Calculated properties

PBEsol gives AlB2-type B2Lu [P6/mmm] a DOS near EF (about ±0.2 eV) of 0.288 states/eV per atom, an average vF of 6.911 10⁵ m/s, a free-carrier plasma energy averaged over all directions of 5.909 eV, an ωp (basal plane) of 6.018 eV, a Drude plasma energy ħω_p along the c axis of 5.685 eV and a ρ0λ averaged over transport directions of 10.00 10⁻¹⁶ Ω m².

r2SCAN predicts that N3Ta2W [P-6] (at the lattice parameters of Ta2NbN3) has a DOS near EF (about ±0.2 eV) of 0.368 states/eV per atom, a free-carrier plasma energy averaged over all directions of 4.213 eV, an ωp (basal plane) of 4.403 eV, a Drude plasma energy ħω_p along the c axis of 3.806 eV, a ρ0λ averaged over transport directions of 13.82 10⁻¹⁶ Ω m² and a ρλ perpendicular to the c-axis of 12.32 10⁻¹⁶ Ω m².

PBE predicts that Os [P63/mmc] (+1.6% biaxial strain in the (0001) plane) has a DOS near EF (about ±0.2 eV) of 0.633 states/eV per atom, an average vF of 7.517 10⁵ m/s, a free-carrier plasma energy averaged over all directions of 8.087 eV, an ωp (basal plane) of 7.513 eV, a Drude plasma energy ħω_p along the c axis of 9.128 eV and a ρ0λ averaged over transport directions of 5.775 10⁻¹⁶ Ω m².

r2SCAN gives Be2P2Pb [P-3m1] a DOS near EF (about ±0.2 eV) of 0.135 states/eV per atom.